First-principles data

Q: What does PBEsol give for TaAu in No. 67?
A: The formation energy is -0.12 eV atom⁻¹.

Q: What does WC give for Ca2Cu3 in P-3m1?
A: The formation energy is -0.03 eV atom⁻¹.

Task: estimate the TM result for Ni5GeGa in No. 123.
Answer: formation energy -0.21 eV atom⁻¹

Q: What does r2SCAN give for Ni3PtSi8 in No. 221?
A: The formation energy is -0.34 eV atom⁻¹.

Q: What does PBEsol give for Mg3ZnGe4O12 in C2?
A: The formation energy is -2.05 eV atom⁻¹.

Task: estimate the r2SCAN result for Ta3Mo4 in No. 166.
Answer: formation energy -0.20 eV atom⁻¹

Q: What does optB88-vdW give for AgAlO2 in No. 33 (remark: doubtful: it includes the strain energy of another functional's geometry)?
A: The formation energy is -2.17 eV atom⁻¹.

Task: estimate the PBEsol+D3 result for CaMgAu2Al in I-4m2.
Answer: formation energy -0.65 eV atom⁻¹

Task: estimate the r2SCAN result for FrRbAg2Te2 in P-3m1.
Answer: formation energy -0.76 eV atom⁻¹

Task: estimate the SOGGA11 result for MgTiPtPd in No. 216.
Answer: formation energy -0.79 eV atom⁻¹

Task: estimate the r²SCAN+SOC result for ZnHgTe2 in No. 156 (remark: doubtful: it includes the strain energy of another functional's geometry).
Answer: formation energy -0.37 eV atom⁻¹

Task: estimate the PET-OMAD-S (machine-learned potential) result for Ga4AlN5 in No. 82.
Answer: formation energy -0.78 eV atom⁻¹

Measurements on VB (Cmcm) find a formation enthalpy of -138.49 kJ/mol, or -0.71768 eV/atom (298 K).
Q: What does rSCAN give for VB in No. 141?
A: The formation energy is -0.90 eV atom⁻¹.

Task: estimate the PET-OMAD-S (machine-learned potential) result for Mg6In2N in Fm-3m.
Answer: formation energy -0.29 eV atom⁻¹

In experiments on SrH4O2Br2 (phase not stated), the formation enthalpy is -1330 kJ/mol (single crystal).
Q: What does HSE06 give for SrH4O2Br2 in C2/m?
A: The formation energy is -1.51 eV atom⁻¹.

Task: estimate the SCAN result for Ni3PdIn4 in No. 229 (remark: doubtful: it includes the strain energy of another functional's geometry).
Answer: formation energy -0.18 eV atom⁻¹

Task: estimate the MS0 result for Rb2LiBi in No. 63.
Answer: formation energy -0.43 eV atom⁻¹

Task: estimate the PBEsol result for CaLa2Ga3 in P4/mmm.
Answer: formation energy -0.52 eV atom⁻¹

Q: What does TPSS give for TaSn2 in I4/mcm?
A: The formation energy is -0.05 eV atom⁻¹.

Q: What does rMS-RPBEl give for HfTiIn in No. 129?
A: The formation energy is -0.01 eV atom⁻¹.

Q: What does PET-OMat-S+D3(BJ) (machine-learned potential) give for Sc4In3N7 in No. 160?
A: The formation energy is -1.15 eV atom⁻¹.

Q: What does PBEsol+D3(BJ) give for BaCaZn2Ga2 in No. 164?
A: The formation energy is -0.42 eV atom⁻¹.

Q: What does LDA give for In2Ga4PBi5 in P3m1?
A: The formation energy is 0.03 eV atom⁻¹.

Q: What does optB86b-vdW give for Y3GaO in No. 221?
A: The formation energy is -1.55 eV atom⁻¹.